transition state of the gas-phase reaction Ru(acac)2(CO)2 + C6H5OH → Ru(OC6H5)(acac)(CO)2 + Hacac, singlet path; second reactant: a molecular model of a phenolic hydroxyl; surface modeled: an oxidised carbon mask, or a resist; Hacac: acetylacetone (enol), acac: acetylacetonate by ωB97X-D3(BJ) => H-O distance (forming bond) 1.13 Å, H-O Mayer bond order (forming bond) 0.66
first-order saddle point on the gas-phase protolysis pathway from Ta(CH3O)2(OH)3 + H2O to Ta(CH3O)(OH)4 + CH3OH, singlet path by ωB97X-D3(BJ) => H-O distance (forming bond) 1.21 Å, H-O Mayer bond order (forming bond) 0.47